First-principles data

1. Ca-doped Ta at 900 K: r2SCAN meta-GGA grain boundary segregation free energy -1.148 eV, most negative segregation energy -1.611 eV, excess volume per solute atom 8.621 Å3